HSE12 gives a (100)-oriented Sc$_{3}$SeSi surface [P2$_{1}$/m] (film 14.9 angstroms in thickness) a mean density of states in a window of roughly ±0.2 eV centred on E$_{F}$ of 0.373 states/eV per atom.

rVV10 predicts that an ultrathin sheet of germanium carbide [P2/m] (layer count 1) has an average nearest-neighbor distance of 1.677 Å, a vertical height h between the lowest and highest atoms of 3.419 Å, an a of 3.343 Å and a lattice parameter b of 5.899 Å.

PET-OMat-S (machine-learned potential) gives a substitutional Ca impurity at the La site in GeLa$_{2}$Zn [Fm$\bar{3}$m] (site fraction 1/16) a substitution energy of 0.20 eV.

PBEsol0 predicts that Mg$_{4}$Se$_{4}$SnTe [Cm] has a calculated E$_{gap}$ of 2.82 eV.

GGA-PBEsol predicts that neutral C in an interstitial position in Sc$_{3}$Se [P1] (simulation box of 32 atoms) (remark: doubtful: it relaxed to a cell whose proportions differ from the given one's by over 8%) has a mean density of states in a window of roughly ±0.4 eV centred on E$_{F}$ of 1.075 states/eV per atom.

r²SCAN gives the (10-10) surface of Ag2Cr2TiSe6 [P-31m] (16.3 Å film) an E$_{vac}$ − E$_{CBM}$ of 5.00 eV.

r²SCAN gives a (11$\bar{2}$0)-oriented Al$_{2}$C$_{2}$Hf$_{3}$V surface [P3m1] (film 4.7 angstroms in thickness) a work function of 3.57 eV.

r²SCAN predicts that a neutral missing Na atom in a sheet of sodium hexachloropalladate(IV) (simulation box of 36 atoms) (remark: doubtful) has a work function of 8.03 eV.